{"formula": "Si₀.₅Ge₀.₅(100) fully covered by OH–Si–Ge–H dimers, with the adsorbates on alternating sides of the row", "case": "etch step (*Ge)(*GeH)(*Si)Si(OH) + HF(g) + H2O(g) → (*Ge)(*Si)SiF(OH) + *GeH2 + H2O(g) (HF breaking the Si-Ge dimer bond, with H2O as the proton's relay), at the Si that starts bonded to O at 1.66, Si at 2.36, Ge at 2.40 and Ge at 2.46 Å, whose 2.46 Å bond breaks, 1.22 nm² cell", "xc": "rev-vdW-DF2//r2SCAN+rVV10", "remark": "not checked against measurements; one random arrangement of the alloy", "total adsorption energy of the two co-adsorbed reactants (negative for exothermic adsorption) [eV]": -1.24, "overall reaction energy (isolated reactants to isolated products) [eV]": -1.38}
{"formula": "Ge(100)-(2×1), with one H on each dimer atom", "case": "etch step (*Ge)2(*GeH)Ge(OH) + H2O(g) + NH3(g) → (*Ge)2Ge(OH)2 + *GeH2 + NH3(g) (H2O breaking the Ge-Ge dimer bond, with NH3 as the proton's relay), 1.28 nm² cell", "xc": "rev-vdW-DF2//r2SCAN+rVV10", "remark": "not checked against measurements", "total adsorption energy of the two co-adsorbed reactants (negative for exothermic adsorption) [eV]": -0.96}
{"formula": "amorphous SiO2 with 4.1 OH per nm²", "case": "etch step (*O)3Si(OH) + HF(g) + NH3(g) → (*O)3SiF + H2O(g) + NH3(g) (HF replacing OH, with NH3 as the proton's relay), at a site where one Si atom starts bonded to O at 1.60, O at 1.63, O at 1.64, O at 1.64 Å, 1.45 nm² cell", "xc": "ωB97M-V//r2SCAN+rVV10", "remark": "not checked against measurements; a proton is already shared or passed in the adsorbed state; one patch of a glass that a learned potential made; one site of one small amorphous model; the surface is metastable, as it has a lower form", "total adsorption energy of both molecules before reaction, negative if bound [eV]": -1.62}
{"formula": "GaAs(100)-(2×2), ending in As dimers with one H each", "case": "etch step *Ga + *AsH + HF(g) + HF(g) → *Ga-F + *AsH-H + HF(g) (HF splitting its H-F bond over Ga and AsH, with a second HF as the proton's relay), 1.28 nm² cell", "xc": "HSE06-D3(BJ)//r2SCAN+rVV10", "remark": "not checked against measurements", "total adsorption energy of both molecules before reaction, negative if bound [eV]": -0.78, "overall reaction energy, separated reactants to separated products [eV]": 0.08, "energy of reaction from the isolated reactants to the adsorbed products, without desorption [eV]": -0.37, "ΔE_des of the gaseous product [eV]": 0.45}
{"formula": "β-Si₃N₄(0001) slab capped with 6.0 NH₂/nm² and 6.0 NH/nm²", "case": "etch step (*N)2(*NH)SiH + HF(g) + H2O(g) → (*N)2SiHF···*NH2 + H2O(g) (HF adding across the Si-N back bond (to *NH), with H2O as the proton's relay), 1.50 nm² cell", "xc": "rev-vdW-DF2//r2SCAN+rVV10", "remark": "not checked against measurements", "total adsorption energy of the two co-adsorbed reactants (negative for exothermic adsorption) [eV]": -1.33}
{"formula": "hydroxylated wurtzite ZnO(10-10), with 3.0 terminal OH, 3.0 bridging OH and 3.0 H2O per nm²", "case": "etch step *Zn + *OH + HF(g) + HF(g) → *Zn-F + HF(g) + H2O(g) (HF turning OH into H2O, with a second HF as the proton's relay), 1.34 nm² cell", "xc": "HSE06-D3(BJ)//r2SCAN+rVV10", "remark": "not checked against measurements", "total adsorption energy of the two co-adsorbed reactants (negative for exothermic adsorption) [eV]": -1.00, "overall reaction energy (isolated reactants to isolated products) [eV]": -0.31, "ΔE_rxn from isolated reactants to adsorbed products (before desorption) [eV]": -1.61, "ΔE_des for removal of both gas-phase products [eV]": 1.30}